DFT results

Within r²SCAN+rVV10, BaNH (space group Pnma) is found to have a net moment of 0.0 μB per atom.